{"formula": "InGaZnO4 in a low-density amorphous state at 4.75 g/cm³", "case": "O atom (of a hydroxyl; neighbours Ga at 1.87 Å (which has 4 O), Ga at 1.90 Å (4 O); H at 1.000 Å; 1.0 Å from the defect) at interstitial H (charge +1; as a hydroxyl; nearest metals Ga at 2.5 Å, Ga at 2.5 Å, Zn at 2.6 Å, In at 2.9 Å and In at 3.2 Å)", "xc": "r2SCAN", "remark": "not checked against measurements; a learned potential made the glass; the structure isn't a minimum in HSE06; without the cell's charged background, about 0.2 eV higher per unit of positive charge; with the core hole its sign may differ", "ΔE_B(O 1s, initial state) with respect to the pristine-film O average [eV]": 1.24, "initial-state ΔBE(O 1s) vs. the same atom without the defect [eV]": 1.07}